First-principles data

formula; symmetry; method; result
Y3Sc2In2N7; R-3m; PET-MAD-S 1.6 (machine-learned potential); "arithmetic mean of the Voigt and Reuss shear moduli 105.1 GPa; Young's modulus (Voigt–Reuss–Hill average) 261.3 GPa; elastic tensor component C11 328.8 GPa; elastic tensor component C12 96.33 GPa; elastic tensor component C13 81.98 GPa; elastic tensor component C33 345.2 GPa"
PdPtAgAl intermetallic; I4/mmm, tetragonal; SevenNet-0 (machine-learned potential); "arithmetic mean of the Voigt and Reuss shear moduli 31.68 GPa; Young's modulus (Voigt–Reuss–Hill average) 89.19 GPa; elastic tensor component C11 195.8 GPa; elastic tensor component C12 120.7 GPa; elastic tensor component C13 162.5 GPa; elastic tensor component C33 198.4 GPa"
CsAcS2; P63/mmc; PBEsol; "arithmetic mean of the Voigt and Reuss shear moduli 19.12 GPa; Young's modulus (Voigt–Reuss–Hill average) 48.92 GPa; elastic tensor component C11 67.52 GPa; elastic tensor component C12 26.32 GPa; elastic tensor component C13 22.17 GPa"
CsBaN₃O₆; R3, rhombohedral; PBEsol; "arithmetic mean of the Voigt and Reuss shear moduli 5.43 GPa; Young's modulus (Voigt–Reuss–Hill average) 14.64 GPa; elastic tensor component C11 22.17 GPa; elastic tensor component C12 11.29 GPa; elastic tensor component C13 14.09 GPa"
HfMo₅Ga₂ intermetallic; P4̄m2, tetragonal; PET-OMat-S (machine-learned potential); "arithmetic mean of the Voigt and Reuss shear moduli 87.89 GPa; Young's modulus (Voigt–Reuss–Hill average) 227.9 GPa; elastic tensor component C11 352.9 GPa; elastic tensor component C12 101.1 GPa; elastic tensor component C13 114.8 GPa; elastic tensor component C33 312.7 GPa"
RbAgZnS₂ (rubidium silver zinc sulfide); C2/c, monoclinic; PET-OMat-S (machine-learned potential); "arithmetic mean of the Voigt and Reuss shear moduli 9.60 GPa; Young's modulus (Voigt–Reuss–Hill average) 26.59 GPa; Poisson's ratio νH in the Hill approximation 0.385; polycrystalline longitudinal elastic wave velocity vl 3.438 km s⁻¹; polycrystalline transverse sound velocity 1.486 km s⁻¹; Debye temperature ΘD from the average sound velocity 171.7 K"
Li2GeI4; C2/m; PBEsol; "arithmetic mean of the Voigt and Reuss shear moduli 8.62 GPa; Young's modulus (Voigt–Reuss–Hill average) 22.60 GPa; Poisson's ratio νH in the Hill approximation 0.311; polycrystalline longitudinal elastic wave velocity vl 2.588 km s⁻¹; polycrystalline transverse sound velocity 1.354 km s⁻¹"
InGa₃Al₂P₆ (indium gallium aluminum phosphide); Pmm2, orthorhombic; GFN1-xTB (tight binding); "arithmetic mean of the Voigt and Reuss shear moduli 36.36 GPa; Young's modulus (Voigt–Reuss–Hill average) 93.21 GPa; Poisson's ratio νH in the Hill approximation 0.282; empirical-model Hv 5.490 GPa; polycrystalline longitudinal elastic wave velocity vl 5.881 km s⁻¹; polycrystalline transverse sound velocity 3.241 km s⁻¹"
iron palladium; I4₁/amd, tetragonal; MEAM (force field); "arithmetic mean of the Voigt and Reuss shear moduli 37.95 GPa; Young's modulus (Voigt–Reuss–Hill average) 105.5 GPa; elastic tensor component C11 183.6 GPa; elastic tensor component C12 149.3 GPa; elastic tensor component C13 140.5 GPa; elastic tensor component C33 202.9 GPa"
PdPt3S4; Fmmm; PBEsol; "arithmetic mean of the Voigt and Reuss shear moduli 30.30 GPa; Young's modulus (Voigt–Reuss–Hill average) 84.77 GPa; ω_max(Γ) of the simulation cell 462.9 cm-1; mixing energy relative to PtS and PdS in the P42/mmc structure -0.602 meV/atom; Poisson's ratio νH in the Hill approximation 0.399; polycrystalline longitudinal elastic wave velocity vl 4.403 km s⁻¹"
CsTaOBrCl₃; P1, triclinic; PBEsol; "arithmetic mean of the Voigt and Reuss shear moduli 7.22 GPa; Young's modulus (Voigt–Reuss–Hill average) 17.40 GPa; ω_max(Γ) of the simulation cell 572.7 cm-1; mixing energy relative to CsTaOCl₄ and CsTaOBr₄ in the C2 structure 2.104 meV/atom; Poisson's ratio νH in the Hill approximation 0.204; polycrystalline longitudinal elastic wave velocity vl 2.128 km s⁻¹"
Mg2LaZn3; P6/mmm; PET-OMat-S (machine-learned potential); "arithmetic mean of the Voigt and Reuss shear moduli 32.32 GPa; Young's modulus (Voigt–Reuss–Hill average) 80.59 GPa; elastic tensor component C11 90.23 GPa; elastic tensor component C12 34.88 GPa; elastic tensor component C13 31.16 GPa; elastic tensor component C33 103.0 GPa"
Sr2CN2F2; P-3m1; PET-MAD-S 1.6 (machine-learned potential); "arithmetic mean of the Voigt and Reuss shear moduli 14.61 GPa; Young's modulus (Voigt–Reuss–Hill average) 40.95 GPa; elastic tensor component C11 102.5 GPa; elastic tensor component C12 43.18 GPa; elastic tensor component C13 52.05 GPa; elastic tensor component C33 127.1 GPa"
Pb₃HgSeTe₃; Amm2, orthorhombic; LDA; "arithmetic mean of the Voigt and Reuss shear moduli 18.38 GPa; Young's modulus (Voigt–Reuss–Hill average) 46.60 GPa; Poisson's ratio νH in the Hill approximation 0.268; polycrystalline longitudinal elastic wave velocity vl 2.573 km s⁻¹; polycrystalline transverse sound velocity 1.449 km s⁻¹; Debye temperature ΘD from the average sound velocity 153.7 K"
Cs₂AuI (cesium gold iodide); P4/mmm, tetragonal; SevenNet-l3i5 (machine-learned potential); "arithmetic mean of the Voigt and Reuss shear moduli 4.56 GPa; Young's modulus (Voigt–Reuss–Hill average) 12.18 GPa; elastic tensor component C11 20.19 GPa; elastic tensor component C12 7.91 GPa; elastic tensor component C13 8.28 GPa; elastic tensor component C33 22.31 GPa"
IrNiSi₄ (iridium nickel silicide); R3̄m, rhombohedral; PET-OMAD-S (machine-learned potential); "arithmetic mean of the Voigt and Reuss shear moduli 43.14 GPa; Young's modulus (Voigt–Reuss–Hill average) 119.1 GPa; elastic tensor component C11 218.9 GPa; elastic tensor component C12 141.4 GPa; elastic tensor component C13 130.8 GPa; elastic tensor component C33 244.4 GPa"